DFT-r2SCAN predicts that an O atom (bonded to 3 In; 2.91 Å from the defect) at an O vacancy holding one H (charge -1; as H on metal; the missing O was bonded to 2 In, 1 Ga and 1 Zn; nearest metals Ga at 1.9 Å, Zn at 2.1 Å, In at 2.2 Å, In at 2.4 Å and In at 3.6 Å) in amorphous 3:2:1 indium-gallium-zinc oxide (remark: such values missed their lab check; a learned potential made the glass; it may ionize in a larger cell; metals trap two of the electrons, and in HSE06 such forms are almost never as stable as charge +1) has a quadrupole coupling C_Q of ¹⁷O of 5.39 MHz and a field-gradient asymmetry η of 0.56.
LAK on r2SCAN geometries gives an O atom (bonded to 4 Zn; 2.85 Å from the defect) at two interstitial H from a split H2 (charge 0; as one H on metal and a hydroxyl; the metals nearest to either H are Zn at 1.7 Å, Zn at 1.8 Å, In at 2.7 Å, Zn at 2.7 Å and Zn at 2.7 Å) in amorphous 5:1:6 indium-gallium-zinc oxide (remark: such values missed their lab check; a learned potential made the glass) a quadrupole coupling C_Q of ¹⁷O of 1.83 MHz.
DFT-r2SCAN gives an O atom (bonded to 2 Ga and 1 Zn at 1.83 to 1.94 Å) in amorphous gallium-zinc oxide (1:1 Ga:Zn) (defect-free, melt-quenched sample 8) (remark: such values missed their lab check; a learned potential made the glass) a quadrupole coupling C_Q of ¹⁷O of 5.25 MHz and a field-gradient asymmetry η of 0.37.
DFT-r2SCAN predicts that an O atom (bonded to 2 In and 1 Ga; 3.25 Å from the defect) at an O vacancy (charge 0; the missing O was bonded to 2 In and 2 Ga; nearest metals Ga at 1.6 Å, In at 2.0 Å, In at 2.2 Å, Ga at 2.2 Å and Zn at 3.5 Å) in amorphous 2:3:1 indium-gallium-zinc oxide (remark: such values missed their lab check; a learned potential made the glass) has a quadrupole coupling C_Q of ¹⁷O of 3.52 MHz and a field-gradient asymmetry η of 0.37.
HSE06 on r2SCAN geometries predicts that an O atom (bonded to 1 In and 2 Ga; 3.98 Å from the defect) at interstitial H (charge +1; as a hydroxyl; nearest metals Ga at 2.5 Å, In at 2.6 Å, In at 2.9 Å, Ga at 3.1 Å and Ga at 3.2 Å) in amorphous indium-gallium oxide (1:1 In:Ga) (remark: such values missed their lab check; a learned potential made the glass) has a quadrupole coupling C_Q of ¹⁷O of 6.80 MHz.
LAK on r2SCAN geometries predicts that an O atom (bonded to 1 Ga and 2 Zn; 2.70 Å from the defect) at an O vacancy holding one H (charge -1; as H on metal; the missing O was bonded to 1 In and 2 Zn; nearest metals Zn at 1.6 Å, Zn at 1.8 Å, In at 1.8 Å, In at 2.8 Å and Zn at 2.8 Å) in amorphous 1:1:4 indium-gallium-zinc oxide (remark: such values missed their lab check; a learned potential made the glass; metals trap two of the electrons, and in HSE06 such forms are almost never as stable as charge +1) has a quadrupole coupling C_Q of ¹⁷O of 4.61 MHz.
DFT-r2SCAN gives an O atom (bonded to 3 Ga; 3.79 Å from the defect) at interstitial H (charge +1; as a hydroxyl; nearest metals Ga at 2.4 Å, Ga at 2.4 Å, Ga at 2.4 Å, Ga at 2.5 Å and Ga at 2.9 Å) in amorphous gallium-zinc oxide (5:1 Ga:Zn) (remark: such values missed their lab check; a learned potential made the glass) a quadrupole coupling C_Q of ¹⁷O of 5.06 MHz and a field-gradient asymmetry η of 0.47.
HSE06 on r2SCAN geometries gives an O atom (bonded to 1 In, 1 Ga and 1 Zn at 1.82 to 2.24 Å) in amorphous 1:3:2 indium-gallium-zinc oxide (defect-free, melt-quenched sample 6) (remark: such values missed their lab check; a learned potential made the glass) a quadrupole coupling C_Q of ¹⁷O of 2.92 MHz.
HSE06 on r2SCAN geometries predicts that an O atom (bonded to 4 Zn; 3.15 Å from the defect) at interstitial H (charge +1; as a hydroxyl; nearest metals Zn at 2.3 Å, Zn at 2.4 Å, Zn at 2.5 Å, Zn at 2.6 Å and In at 2.8 Å) in amorphous 1:3:6 indium-gallium-zinc oxide (remark: such values missed their lab check; a learned potential made the glass; includes a lasting rearrangement of the glass) has a quadrupole coupling C_Q of ¹⁷O of -2.02 MHz.
HSE06 on r2SCAN geometries gives an O atom (bonded to 1 In, 1 Ga and 2 Zn; 2.52 Å from the defect) at an O vacancy holding one H (charge -1; as H on metal; the missing O was bonded to 2 In and 2 Zn; nearest metals Zn at 1.7 Å, In at 1.8 Å, Zn at 2.0 Å, In at 2.4 Å and In at 3.5 Å) in amorphous 2:1:3 indium-gallium-zinc oxide (remark: such values missed their lab check; a learned potential made the glass; it may ionize in a larger cell; metals trap two of the electrons, and in HSE06 such forms are almost never as stable as charge +1) a quadrupole coupling C_Q of ¹⁷O of -2.84 MHz.
HSE06 on r2SCAN geometries predicts that an O atom (bonded to 2 In and 1 Ga at 1.82 to 2.14 Å) in amorphous 10:1:1 indium-gallium-zinc oxide (defect-free, melt-quenched sample 7) (remark: such values missed their lab check; a learned potential made the glass) has a quadrupole coupling C_Q of ¹⁷O of -5.31 MHz.
HSE06 on r2SCAN geometries predicts that an O atom (bonded to 2 In and 2 Zn; 2.22 Å from the defect) at interstitial H (charge -1; as H on metal; nearest metals Zn at 1.7 Å, In at 1.8 Å, Zn at 2.8 Å, Ga at 3.1 Å and In at 3.2 Å) in amorphous 3:1:1 indium-gallium-zinc oxide (remark: such values missed their lab check; a learned potential made the glass; usually not the lowest form at this charge) has a quadrupole coupling C_Q of ¹⁷O of 3.08 MHz.
DFT-r2SCAN gives an O atom (bonded to 1 In, 1 Ga and 2 Zn at 1.88 to 2.39 Å) in amorphous In-Ga-Zn oxide (In:Ga:Zn = 4:1:1) (defect-free, quenched sample 7) (remark: such values missed their lab check; a learned potential made the glass) a quadrupole coupling C_Q of ¹⁷O of 2.50 MHz and a field-gradient asymmetry η of 0.58.
DFT-r2SCAN gives an O atom (bonded to 1 Ga and 3 Zn; 2.93 Å from the defect) at an O vacancy holding one H (charge -1; as H on metal; the missing O was bonded to 1 Ga and 2 Zn; nearest metals Zn at 1.4 Å, Ga at 1.6 Å, Zn at 2.3 Å, Zn at 3.2 Å and Zn at 3.3 Å) in amorphous Ga-Zn oxide (Ga:Zn = 1:2) (remark: such values missed their lab check; a learned potential made the glass; metals trap two of the electrons, and in HSE06 such forms are almost never as stable as charge +1) a quadrupole coupling C_Q of ¹⁷O of -2.58 MHz and a field-gradient asymmetry η of 0.73.
HSE06 on r2SCAN geometries gives an O atom (bonded to 1 Ga and 2 Zn at 1.83 to 2.01 Å) in amorphous Ga-Zn oxide (Ga:Zn = 1:5) (defect-free, quenched sample 5) (remark: such values missed their lab check; a learned potential made the glass) a quadrupole coupling C_Q of ¹⁷O of 3.00 MHz.
DFT-r2SCAN predicts that an O atom (bonded to 2 Ga and 1 Zn at 1.88 to 1.93 Å) in amorphous Ga-Zn oxide (Ga:Zn = 2:1) (defect-free, quenched sample 7) (remark: such values missed their lab check; a learned potential made the glass) has a quadrupole coupling C_Q of ¹⁷O of 5.68 MHz and a field-gradient asymmetry η of 0.44.
LAK on r2SCAN geometries gives an O atom (bonded to 1 Ga and 2 Zn; 3.89 Å from the defect) at interstitial H (charge -1; as a hydroxyl; nearest metals Zn at 2.5 Å, Ga at 2.5 Å, Zn at 2.6 Å, Ga at 2.7 Å and Zn at 2.8 Å) in amorphous 1:1:2 indium-gallium-zinc oxide (remark: such values missed their lab check; a learned potential made the glass; metals trap two of the electrons, and in HSE06 such forms are almost never as stable as charge +1; includes a lasting rearrangement of the glass) a quadrupole coupling C_Q of ¹⁷O of 3.93 MHz.
LAK on r2SCAN geometries gives an O atom (of a hydroxyl; neighbours Zn at 1.97 Å (which has 3 O), In at 2.13 Å (6 O), In at 2.36 Å (6 O); H at 1.048 Å; 1.05 Å from the defect) at interstitial H (charge -1; as a hydroxyl; nearest metals Zn at 2.4 Å, In at 2.6 Å, In at 2.6 Å, In at 2.7 Å and In at 2.9 Å) in amorphous indium-zinc oxide (5:1 In:Zn) (remark: such values missed their lab check; a learned potential made the glass; metals trap two of the electrons, and in HSE06 such forms are almost never as stable as charge +1; includes a lasting rearrangement of the glass; the sign means little, as η is near 1) a quadrupole coupling C_Q of ¹⁷O of -1.79 MHz and a field-gradient asymmetry η of 0.92.
HSE06 on r2SCAN geometries gives an O atom (bonded to 2 In and 2 Ga; 3.19 Å from the defect) at an O vacancy (charge +2; the missing O was bonded to 2 In and 1 Ga; nearest metals Ga at 2.2 Å, In at 2.5 Å, Ga at 2.5 Å, In at 2.9 Å and In at 3.5 Å) in amorphous indium-gallium oxide (1:2 In:Ga) (remark: such values missed their lab check; a learned potential made the glass) a quadrupole coupling C_Q of ¹⁷O of -3.23 MHz.
DFT-r2SCAN gives an O atom (bonded to 1 In and 2 Ga at 1.85 to 2.20 Å) in amorphous 1:2:1 indium-gallium-zinc oxide (defect-free, melt-quenched sample 6) (remark: such values missed their lab check; a learned potential made the glass) a quadrupole coupling C_Q of ¹⁷O of 2.87 MHz and a field-gradient asymmetry η of 0.61.
DFT-r2SCAN predicts that an O atom (bonded to 1 In and 3 Zn; 2.91 Å from the defect) at interstitial H (charge -1; as H on metal; nearest metals Zn at 1.7 Å, Zn at 1.7 Å, Zn at 2.1 Å, Zn at 2.6 Å and In at 3.1 Å) in amorphous indium-zinc oxide (1:5 In:Zn) (remark: such values missed their lab check; a learned potential made the glass; usually not the lowest form at this charge) has a quadrupole coupling C_Q of ¹⁷O of -1.56 MHz and a field-gradient asymmetry η of 0.42.
HSE06 on r2SCAN geometries predicts that an O atom (bonded to 3 In and 1 Zn; 3.61 Å from the defect) at an O vacancy with one H 2.5 Å away (charge -1; as H on metal; the missing O was bonded to 4 In; the metals nearest to the vacant site are In at 1.6 Å, In at 1.9 Å, In at 2.4 Å, In at 2.6 Å and Zn at 3.6 Å) in amorphous indium-zinc oxide (2:1 In:Zn) (remark: such values missed their lab check; a learned potential made the glass; it may ionize in a larger cell; metals trap two of the electrons, and in HSE06 such forms are almost never as stable as charge +1) has a quadrupole coupling C_Q of ¹⁷O of -2.92 MHz.
LAK on r2SCAN geometries predicts that an O atom (bonded to 2 Ga; to 3 Ga without the defect; 2.49 Å from the defect) at an O vacancy (charge +2; the missing O was bonded to 2 Ga; nearest metals Ga at 2.5 Å, Ga at 2.9 Å, Ga at 3.2 Å, Ga at 3.4 Å and Ga at 3.6 Å) in glassy Ga$_{2}$O$_{3}$ (remark: such values missed their lab check; a learned potential made the glass; includes a lasting rearrangement of the glass) has a quadrupole coupling C_Q of ¹⁷O of 5.27 MHz.
HSE06 on r2SCAN geometries predicts that an O atom (bonded to 1 In and 2 Ga; 3.03 Å from the defect) at interstitial H (charge +1; as a hydroxyl; nearest metals Ga at 2.4 Å, Ga at 2.4 Å, Ga at 2.8 Å, Zn at 3.0 Å and Ga at 3.1 Å) in amorphous 1:4:1 indium-gallium-zinc oxide (remark: such values missed their lab check; a learned potential made the glass) has a quadrupole coupling C_Q of ¹⁷O of 5.48 MHz.